Simulation summary

Mg substituting for Ni in NiRhF6 (space group R-3) (1 in 4) was studied in HSE06, where its theoretical HOMO-LUMO gap equals 1.952 eV, its cell spin magnetic moment equals 10 Bohr magnetons and its largest local magnetic moment (spin contribution) equals 1.798 Bohr magnetons. Within MACE-MPA-0 (machine-learned potential), La2Pd6Ga (space group C2/m) is found to have a bulk modulus B of 99 GPa. Within SOGGA, a neutral native Ag interstitial in gamma-In₄Ag₉ (silver-rich, 52 atoms/cell) (remark: doubtful) is found to have an energy of formation of 1.50 eV. Within r2SCAN, a substitutional Ru impurity at the Mo site in MoN (molybdenum mononitride) (space group P3m1) (sublattice concentration 1/18) is found to have a ΔE_sub of 1.51 eV.